Calculated properties

| crystal | system | theory | remark | Co 2p3/2 BE (vs. EF, one-point calibration to experiment) [eV] |
|---|---|---|---|---|
| CoSi2(111) (bare, Si-Co-Si termination) | surface Co atom (bonded to 7 Si, and to S of the adsorbate; 0.3 Å below the adsorbate-free surface's top heavy atom) beside intact adsorbed H2S, 0.91 nm⁻² coverage | RPBE ΔSCF on r2SCAN+rVV10 geometries | its lab check passed, but had no case like this; its calibration, in a metal, may not carry over; at best metastable, as a reacted form is lower | 778.45 |
| bare Co(0001) | surface Co atom (bonded to 9 Co, and to O and C of the adsorbate; 0.1 Å above the adsorbate-free surface's top heavy atom; one of 2 alike) beside reacted W(CO)6 (split into C5O5W (on Co) and CO (on Co)), coverage 1.19 per nm² | PBEsol ΔSCF on r2SCAN+rVV10 geometries | its lab check passed, but had no case like this; its calibration, in a metal, may not carry over; other products may be lower; about the mean of a spin-split line | 778.15 |